DFT results

Pb₂S₃Se₃Sn₄(101̄0) in P3̄m1 (10.8 Å film) was studied in r2SCAN, where its electron affinity (EA) equals 4.19 eV.
Within HSE06, F₃Ir(101̄0) in R3̄c (7.1 Å film) is found to have an electron affinity (EA) of 5.64 eV.
Cs₃FH₂(100) in I4/mmm (6.5 Å film) was studied in HSEsol, where its electron affinity (EA) equals 0.81 eV.
The (100) surface of MgCd2Hg2S5 in I-4m2 (8.3 Å film) was studied in r2SCAN, where its electron affinity (EA) equals 4.40 eV.
Within rev-vdW-DF2, a free-standing 2D crystal of ordered W₀.₅Mo₀.₅S₂ in Pc (1 layer) is found to have an electron affinity (EA) of 4.22 eV.
A sheet of PbClI in P3m1 (2 layers) was studied in MS0 (remark: doubtful), where its electron affinity (EA) equals 3.64 eV.
F₄O₂Rb₂Te(101) in I4/m (5.1 Å film) was studied in HSE06, where its electron affinity (EA) equals 1.88 eV.
AuCsSe₃(100) in C2/c (9.1 Å film) was studied in LDA, where its electron affinity (EA) equals 3.37 eV.
Within r2SCAN+D3(BJ), FSeY(101̄0) in P6₃/mmc (7.0 Å film) is found to have an electron affinity (EA) of 4.03 eV.
A sheet of InGaSe3 in P21/m (3 layers) was studied in GAM (remark: doubtful), where its electron affinity (EA) equals 4.18 eV.
Lu₂Te₃(100) in Fddd (8.4 Å film) was studied in r2SCAN, where its electron affinity (EA) equals 3.93 eV.
Within MS-PBEl, ordered SnS₀.₂Se₀.₈(100) in C2/m (6.0 Å film) is found to have an electron affinity (EA) of 4.06 eV.
Within HISS, the (100) surface of Zn2CdTe3 in Cmc21 (19.7 Å film) is found to have an electron affinity (EA) of 3.39 eV.
Within MVS, a free-standing 2D crystal of Sb₃ScSe₄Te₂ in Pm (1 layer) (remark: doubtful) is found to have an electron affinity (EA) of 3.55 eV.
Within HSE06+D3, a free-standing 2D crystal of Cl₆Cu₂Sn in R3̄ (2 layers) is found to have an electron affinity (EA) of 4.59 eV.
The (11-20) surface of TlBr in P63/mmc (11.2 Å film) was studied in r2SCAN+rVV10+SOC, where its electron affinity (EA) equals 3.28 eV.